| crystal | case | theory | remark | result |
|---|---|---|---|---|
| gas-phase reaction P(OH)2 → P(OH) + OH | - | PBE0-D3(BJ) | not checked against measurements | reaction enthalpy for bond cleavage at 298 K 390.6 kJ mol⁻¹; reaction entropy ΔS_r (298 K, 1 bar) 134 J/(mol K) |
| gas-phase reaction WO2(NH2)2 → WO2(NH2) + NH2 | - | ωB97M-V//PBE0-D3(BJ) | not checked against measurements | reaction enthalpy for bond cleavage at 298 K 412.6 kJ mol⁻¹; G(products) − G(reactants) at 298 K and 1 bar 362 kJ mol⁻¹; G(products) − G(reactants) at 500 K and 1 bar 328 kJ mol⁻¹; G(products) − G(reactants) at 700 K and 1 bar 295 kJ mol⁻¹ |
| gas-phase reaction GeCl3(hmds) → GeCl3 + hmds | hmds: bis(trimethylsilyl)amido | r2SCAN-D4//PBE0-D3(BJ) | not checked against measurements | reaction enthalpy for bond cleavage at 298 K 332.5 kJ mol⁻¹ |
| gas-phase reaction AuMe3(SMe2) → AuMe3 + Me2S | - | PBE0-D3(BJ) | this method missed its lab check | reaction enthalpy for bond cleavage at 298 K 120.7 kJ mol⁻¹; reaction entropy ΔS_r (298 K, 1 bar) 176 J/(mol K) |
| gas-phase reaction Mo(CO)5(thf) → Mo(CO)4(thf) + CO | thf: tetrahydrofuran | ωB97M-V//PBE0-D3(BJ) | this method missed its lab check | reaction enthalpy for bond cleavage at 298 K 133.0 kJ mol⁻¹; G(products) − G(reactants) at 298 K and 1 bar 87 kJ mol⁻¹; G(products) − G(reactants) at 500 K and 1 bar 54 kJ mol⁻¹; G(products) − G(reactants) at 700 K and 1 bar 21 kJ mol⁻¹ |
| the gas-phase reaction Ti(NMe2)3(NEt2) → Ti(NMe2)3 + NEt2 | - | ωB97M-V//PBE0-D3(BJ) | not checked against measurements; unsure, as CCSD(T) disagrees | reaction enthalpy for bond cleavage at 298 K 312.2 kJ mol⁻¹; G(products) − G(reactants) at 298 K and 1 bar 256 kJ mol⁻¹; G(products) − G(reactants) at 500 K and 1 bar 217 kJ mol⁻¹; G(products) − G(reactants) at 700 K and 1 bar 177 kJ mol⁻¹ |
| gas-phase reaction TaCl4(NC4H8) → TaCl4 + NC4H8 | NC4H8: pyrrolidino | r2SCAN-D4//PBE0-D3(BJ) | not checked against measurements | reaction enthalpy for bond cleavage at 298 K 301.3 kJ mol⁻¹ |
| gas-phase reaction InMe2(OiPr) → InMe2 + OiPr | - | CCSD(T)//PBE0-D3(BJ) | not checked against measurements | reaction enthalpy for bond cleavage at 298 K 348.3 kJ mol⁻¹ |